Simulation summary

We ran RPBE on a two-dimensional (2D) nanosheet of GeSSe and found that its formation enthalpy is -0.08 eV/atom.

When ZrNi3 [Pm-3m] is calculated with AM05, the formation enthalpy is -0.45 eV/atom.

We ran DFT (PBEsol) on YNbO4 (yttrium orthoniobate) [P4/nbm] and found that its formation enthalpy is -3.29 eV/atom.

We ran DFT (r2SCAN) on Al4PAsSb2 [R3m] (remark: doubtful: it includes the strain energy of another functional's geometry) and found that its formation enthalpy is -0.40 eV/atom.